Simulation summary

rev-vdW-DF2 predicts that CaHgZn₂Te₄ (I4̄, No. 82) has a theoretical smallest direct gap of 0.633 eV.
PBEsol predicts that Mn₄Al₃Ge (P4/mmm, No. 123) has a density of 6.316 g/cm³, a mean distance to the nearest neighbour of 2.505 Å, a lattice constant a of 2.859 Å, a lattice constant c of 12.01 Å and a mean distance from the Mn site to its first shell of neighbours of 2.617 Å.
r2SCAN predicts that OsTlCl₆ (R3̄m, No. 166) has a hole mass (harmonic mean over directions) of 1.354 m_e and a largest spin moment on one atom of 1.754 μB.
r2SCAN gives Hf₂TiC₃ (I4/mmm, No. 139) a resistivity at 300 K of 21.2 μΩ cm.